First-principles data

Formula, Case, Theory, Remark, Stable charge state at the VBM of Si0.75Ge0.25 [e], Stable defect charge state at EF = EC of Si0.75Ge0.25 [e]
"H_i near the SiO2/Si0.75Ge0.25(001) interface, Si0.75Ge0.25 strained to Si", "on the a-SiO2 side, 1.0 Å from interface 2, bonds: 1 O at charge +1, 1 Si at charge -1", HSE06, one site in one model; shallow levels aren't counted, 1, -1